amorphous In-Ga-Zn-O (In:Ga:Zn = 2:3:1), O atom (neighbours In at 2.08 Å (which has 6 O), In at 2.09 Å (6 O), In at 2.14 Å (6 O)), pristine structure from quench run 7 by r2SCAN ΔSCF (remark: not checked against measurements; a learned potential made the glass) => O 1s XPS binding energy shift vs. the mean over O atoms in the defect-free film -0.60 eV
amorphous As2Se3, reaction As-As + HF → As-F + H-As of one molecule with one As-As bond, at one 2.51 Å bond picked as typical, with the attacked As bonded to 2 Se and 1 As, and the leaving As to 2 Se and 1 As at angles of 94° and 101° to the bond by r2SCAN on r2SCAN+rVV10 geometries (remark: barely checked against measurements; a learned potential made the glass; probably about 0.2 eV too low, to judge by coupled cluster on molecules; the highest of 3 saddles; a higher saddle may lie on the way) => transition-state energy relative to the gas-phase molecule and pristine glass 1.62 eV, E_act with respect to the molecule's most favorable state next to the bond 1.78 eV
the reaction Ni(CH2CHCH2)2* → Ni(CH2CHCH2)(CH2CCH2)* + H* on Ni-terminated δ-Ni2Si(100) (axes b < a < c) precovered with 5.7 Cl per nm², 1.05 nm² cell by r2SCAN+rVV10//rev-vdW-DF2 (remark: the same calculation in rev-vdW-DF2 missed its lab check on clean surfaces' barriers; the layer rearranges into a higher form than its reference, and a lower one may exist; DFT didn't follow the whole path) => energy barrier for the surface reaction from the adsorbed initial state 1.14 eV, apparent activation barrier, referenced to the gas-phase reactant -0.87 eV
gas-phase abstraction Ru(Me-amd)2(CO)2 + CH3 → Ru(CH3NC(CH3)NCH2)(Me-amd)(CO)2 + CH4, Me-amd: N,N'-dimethylacetamidinate by r2SCAN-D4//ωB97X-D3(BJ) (remark: the same calculation in ωB97M-V missed its lab check on activation energies) => 298 K activation enthalpy for the doublet channel measured from the separated-reactant asymptote 10.4 kJ mol⁻¹
uncovered (110) surface of TiO2 with the rutile structure, ordered monolayer of the carboxylic acid C7H5F9O2 (R-COOH → RCOO* + H*, R = 1H,1H,2H,2H-perfluorohexyl, H* on a surface anion) by r2SCAN+rVV10 on rev-vdW-DF2 geometries (remark: not checked against measurements; sensitive to the slab's thickness; a small difference, which magnifies errors) => reaction energy ΔEr per molecule inserted into the monolayer (from 2.09 to 2.61 molecules/nm², negative if downhill) -2.2 eV
Ni2Al3 (P-3m1), free-standing 0.4 nm thick (11-20) film, 2 atomic layers, 300 K, current along [0001] by DFT-r2SCAN (remark: not checked against measurements) => ballistic conductance per unit width for a Fermi level shift of -0.2 eV 6.27 G₀/nm, ballistic conductance per unit width for a Fermi level shift of -0.1 eV 6.18 G₀/nm, ballistic conductance per unit width for a Fermi level shift of +0.1 eV 4.98 G₀/nm, ballistic conductance per unit width for a Fermi level shift of +0.2 eV 4.77 G₀/nm
a parallel bilayer of CdI2-type ZnCl2 in AbC BcA stacking, sites lettered from the bottom, anions in capitals by HSE06 on r2SCAN+rVV10 geometries (remark: not checked against measurements) => E_VBM − E_vac(top) at 0.22 of the way from Γ to M -8.751 eV, contribution of layer 1 from the bottom to the valence band maximum 50 %, contribution of layer 2 from the bottom to the valence band maximum 50 %, energy of the conduction band bottom at the zone centre with the top-side vacuum level set to zero -2.719 eV, layer-resolved CBM weight (layer 1, numbered bottom to top) 50 %, layer-resolved CBM weight (layer 2, numbered bottom to top) 50 %
the gas-phase protolysis AlH(CH3)Cl + H2 → AlH2Cl + CH4 by r2SCAN-D4//ωB97X-D3(BJ) => ΔHr(T = 298 K) -4.3 kJ mol⁻¹
hydroxylated m-ZrO2(-111) slab with 4.5 bridge-bonded OH per nm² of surface, Hf atom (bonded to 3 N and 2 C, and to 2 O of the surface) of intact adsorbed HfCp(NMe2)3, coverage = 0.75/nm2 by PBEsol ΔSCF on r2SCAN+rVV10 geometries (remark: not checked against measurements; partly dissociated, with a bond stretched by over 18%; at best metastable, as a reacted form is lower; a bond of the surface opens; less sure for a transition metal in a compound) => core-level shift (CLS) of Hf 4f7/2 referenced to Hf with 3 N and 5 C bonded neighbors in the isolated HfCp(NMe2)3 molecule 0.17 eV
alpha-quartz silicon(IV) oxide (P3_221), vacancy–Sn defect pair (VSi–SnSi), most stable geometry for each charge state by DFT-HSE06 (remark: depends on the cell's size; it may have changed its form; not checked against measurements) => ΔEf (q = 0) at a hydrostatic volume change ΔV/V0 = +1.5% -3 meV
phosphorus diffusion along the CSL heterointerface of Rh(111) and O-terminated low-quartz SiO2(0001), commensurate 13:4 interface supercell, rotated 13.9°, SiO2 strained -1.5%/-1.5% by DFT-r2SCAN (remark: this method missed its lab check; an idealized interface) => migration barrier of the P_Rh–V_Rh complex in the [-101] direction 1.49 eV, migration barrier of the P_Rh–V_Rh complex in the [1-21] direction 1.49 eV
w-aluminium nitride, Si–S defect pair (SiAl–SN), charge state 0 by DFT-r2SCAN (remark: such values missed their lab check) => initial-state N 1s core-level binding energy shift relative to the pristine crystal, averaged over 2 atoms at 2.1 Å from the defect center (lower value of 2 inequivalent site types at that distance) 0.08 eV, initial-state N 1s core-level binding energy shift relative to the pristine crystal for an atom 2.1 Å from the defect center (higher value of 2 inequivalent site types at that distance) 0.45 eV, initial-state N 1s core-level shift ΔEB with respect to the perfect crystal for the atom at 3.0 Å from the defect centre -0.07 eV, initial-state ΔEB(N 1s), defective minus perfect crystal, for a single atom 4.2 Å from the defect centre (lower signed value of 2 site types there) -0.61 eV, average initial-state N 1s core-level shift (CLS, binding-energy scale) from pristine bulk for 2 atoms in the shell 4.2 Å from the defect center, higher in value of the shell's 2 environments -0.24 eV
SiCl adsorbed on Si-terminated Mo3Si(110) precovered with 14.8 F per nm², 1.35 nm² cell by optB88-vdW//rev-vdW-DF2 (remark: the same calculation in rev-vdW-DF2 missed its lab check on clean surfaces; the surface itself rearranges; the layer rearranges into a higher form than its reference, and a lower one may exist; the layer has a lower arrangement that the search missed; may include a further rebuilding of the surface) => formation energy referenced to gas-phase SiH4, HCl and H2 -0.74 eV
Mg substituting for Cu at the coincidence interface of Al-terminated θ-CuAl2(001) with TiN(001), one solute atom per 0.72 nm², matched at 1:4 surface cells, rotated by 0°, TiN strained by 0.3% and 0.3% by DFT-r2SCAN (remark: not checked against measurements; an idealized interface, with no sites tried inside the TiN) => surface segregation energy of a substitutional solute from bulk CuAl2 onto the CuAl2 fracture surface (< 0 when bound) -0.28 eV
α-gallium mononitride, Fe–As defect pair (FeGa–AsN), charge +2, spin 5/2, about Cs symmetry, nucleus: Ga with 4 N at 1.93 to 1.96 Å, 3.27 Å from the atom with the most spin, mean of 4 alike by PBEsol on HSE06 geometries (remark: a state with opposed spins is lower; not HSE06's ground state; not a gapped ground state in this method; the isotropic part lacks core polarization) => isotropic hyperfine parameter a(⁶⁹Ga) 12.9 MHz, dipolar hyperfine coupling T(⁶⁹Ga) (A∥ = A_iso + 2T) 1.47 MHz
indium gallium oxide (amorphous, 1 In per 5 Ga), O atom (bonded to 3 Ga; 3.01 Å from the defect) at interstitial H (charge -1; as a hydroxyl; nearest metals Ga at 2.6 Å, In at 2.7 Å, Ga at 2.8 Å, Ga at 2.9 Å and Ga at 3.2 Å) by DFT-r2SCAN (remark: not checked against measurements; a learned potential made the glass; metals trap two of the electrons, and in HSE06 such forms are almost never as stable as charge +1; includes a lasting rearrangement of the glass; without the cell's charged background, about 0.2 eV higher per unit of positive charge; with the core hole its sign may differ) => initial-state ΔBE(O 1s) vs. the O mean in the defect-free film 0.41 eV, O 1s binding energy shift without final-state effects, relative to the same atom in the absence of the defect -0.05 eV
polar orthorhombic (Pca21) HfO2 with Ti on 12.5% of the cation sites, (001) film at -2% biaxial strain, one quasi-random Hf28Ti4O64 cell, uniform polarization reversal with the polar and spacer layers swapping roles by DFT (LDA) (remark: the same calculation in r2SCAN+rVV10 missed its lab check; real films switch at far lower fields) => homogeneous-switching coercive field from the path's steepest slope, forward 20.5 MV/cm, intrinsic Ec from the steepest slope of the path (backward) 20.1 MV/cm
clean germanium (100) surface with p(2×2) dimer buckling, band of the Mo-O stretch of O bonded to Mo (one mode per cell) at the reacting site before the step MoO2Cl* → MoO2* + Cl* (earlier: MoO2Cl2 dissociates at its bond to Cl), 1.3 nm² surface cell by rev-vdW-DF2 => ω_harm 939 cm^-1
the reaction Ir(hfac)(CO)2* → Ir(hfac)(CO)* + CO* on Ir(111) precovered with 6.2 CH3 per nm², 1.61 nm² cell, hfac: hexafluoroacetylacetonate by optB88-vdW//rev-vdW-DF2 (remark: the same calculation in rev-vdW-DF2 missed its lab check on clean surfaces' barriers) => energy barrier for the surface reaction from the adsorbed initial state 0.28 eV, apparent activation barrier, referenced to the gas-phase reactant -1.52 eV, ΔΔE_TS (covered − clean, each vs. gas phase) 1.02 eV
clean Ru(0001), band of the in-plane vibration of H bonded to three Ru (the higher in wavenumber of 2 such; one mode per cell) at the reacting site after the step SiHMe3 → SiMe3* + H*, 1.0 nm² surface cell by DFT-PBEsol (remark: not checked against measurements; the product may have lower forms) => absolute IR intensity A per cell (E-field perpendicular to the surface) 0.4 km/mol
the aqueous oxidation of the Si-Si bond of SiHF2-SiH3 (a cluster model of silicon) by H2SO5, 3 further explicit waters, etchant at 1 mol/L, its parts already together, multistep oxidation by r2SCAN-D4/SMD//B3LYP-D4 (remark: this method missed its lab check; in ωB97M-V/SMD it lies below a neighboring minimum, so is no barrier from that side) => Gibbs energy of activation for TS1 measured from the separated reactants (Si-O formation and H transfer, 25 °C) 35.2 kJ mol⁻¹
indium gallium oxide (amorphous, 3 In per 1 Ga), O atom (bonded to 2 In and 1 Ga; 2.84 Å from the defect) at an O vacancy holding one H (charge +1; as H on metal; the missing O was bonded to 2 In and 2 Ga; nearest metals Ga at 1.9 Å, In at 2.3 Å, Ga at 2.4 Å, In at 2.5 Å and Ga at 3.4 Å) by DFT-r2SCAN (remark: such values missed their lab check; a learned potential made the glass; the structure isn't a minimum in HSE06; includes a lasting rearrangement of the glass) => ¹⁷O C_Q 5.28 MHz, η (EFG) 0.14
O interstitial in amorphous In-Ga-Zn-O (In:Ga:Zn = 2:1:3), charge 0, as a peroxide ion, with O bonded to Zn at 1.98 Å, Zn at 2.06 Å, Zn at 2.07 Å, and O bonded to Zn at 1.92 Å, In at 2.20 Å by DFT-r2SCAN (remark: a learned potential made the glass) => O–O bond distance 1.478 Å, highest harmonic vibrational frequency of the defect atoms (host fixed) 877 cm^-1, mean Bader atomic charge QB of the specified O atoms -0.71 e
transition state 2 for aqueous-phase rupture of the In–N bond by HF plus H3O⁺ in an In(OH)F(H2O)-NHIn(OH)2(H2O) cluster representing InN, 3 further explicit waters, etchant at 1 mol/L, its parts already together, a path on which the metal first binds the new group; at this point: In-O forms, In-N breaks and H transfer by B3LYP-D4/C-PCM => In–N distance to the leaving group 2.823 Å, imaginary frequency (absolute value) 173 cm^-1, forming In–O bond distance 2.322 Å, ∠(incoming group···central atom–leaving group) 63 degrees